Simulation summary

intermetallic Mg2Pd5Au (space group I4/mmm)
functional: DFT (r2SCAN)
average imaginary part of the interband relative permittivity (800–2500 nm): 28

KHgAuS2 (space group P2/c)
functional: r²SCAN+rVV10
ΔEf: -0.6 eV/atom

AuInSnSe3 (gold indium tin selenide) (space group Cmcm)
functional: r²SCAN+rVV10
electron mass parallel to the a-axis: 0.30 m_e
electron effective mass me* along the c direction: 0.37 m_e
me* along b: 0.56 m_e

intermetallic VNi6Pt5 (space group Immm)
functional: DFT (r2SCAN)
on-site magnetic moment m_V: -1.19 μB